Calculated properties

Task: estimate the rev-vdW-DF2 result for In2CAt2 (P-3m1).
Answer: density of states within about 0.2 eV of the Fermi level 0.387 states/eV per atom

Task: estimate the r²SCAN result for TaHgCu (P4/nmm).
Answer: density of states within about 0.2 eV of the Fermi level 0.556 states/eV per atom

Task: estimate the MS2 result for CaRhFeAsP (Imm2).
Answer: density of states within about 0.2 eV of the Fermi level 0.400 states/eV per atom

Task: estimate the HSE result for InPbSb (P6_3mc).
Answer: density of states within about 0.2 eV of the Fermi level 0.276 states/eV per atom

Q: What does rMS-RPBEl give for Ba3Mg4La (P4/mmm)?
A: The density of states within about 0.2 eV of the Fermi level is 0.857 states/eV per atom.

Q: What does GGA-PBEsol give for Zr8V (I4/mmm) (-1.5% biaxial strain in the (001) plane)?
A: The density of states within about 0.2 eV of the Fermi level is 1.643 states/eV per atom and the mean in-plane stress, positive in tension is -0.489 GPa.

Q: What does LDA give for Hf5Co (Cmmm) (on the lattice of Nb5Co)?
A: The density of states within about 0.2 eV of the Fermi level is 0.946 states/eV per atom.

Task: estimate the WC result for Ti5Ga2N3 (R-3m) (at 2 GPa).
Answer: density of states within about 0.2 eV of the Fermi level 0.514 states/eV per atom

Q: What does r²SCAN give for Mg2ScAl (I4/mmm)?
A: The density of states within about 0.2 eV of the Fermi level is 0.566 states/eV per atom.

Task: estimate the rVV10 result for HfCuSn (P6_3/mmc).
Answer: density of states within about 0.2 eV of the Fermi level 0.356 states/eV per atom

Task: estimate the r²SCAN result for HfZr3NbN5 (Imm2) (+4.5% shear strain between [001] and [010]).
Answer: density of states within about 0.2 eV of the Fermi level 0.354 states/eV per atom, energy relative to the unstrained cell 8.795 meV/atom and shear stress 5.253 GPa

Task: estimate the optB86b-vdW result for MoFeIr2 (P4/mmm) (-1.2% uniaxial strain along [001]).
Answer: density of states within about 0.2 eV of the Fermi level 0.782 states/eV per atom, mean Fermi velocity 3.919 10⁵ m/s, energy relative to the unstrained cell 2.662 meV/atom and uniaxial stress, positive in tension -4.978 GPa